Calculated properties

With r2SCAN+U, we obtain for LiCr2AsO6 (R3) an electron mass (in the ab plane) of 1.7 m_e and an electron mass (along c) of 2.8 m_e.

Calculations on AgBiGe2S6 (C2/c, no. 15) with DFT (r2SCAN) yield an electrons per atom (filled shells, Ag 4d) of 9.8, a band centre from the valence band top (filled shells, Ag 4d) of -2.94 eV, an electrons per atom (filled shells, Bi 6s) of 2.0, a band centre from the valence band top (filled shells, Bi 6s) of -10.33 eV, an electrons per atom (filled shells, Bi 6p) of 2.1 and an electrons per atom (filled shells, Ge 4s) of 1.2.

With DFT (r2SCAN), we obtain for Ag2Rh2TiS6 (C2/m, no. 12) a computed least direct gap of 0.84 eV.

Calculations on CoSbSe (Pmn21, no. 31) with DFT (r2SCAN) yield a states at the Fermi level of 0.11 per eV per atom.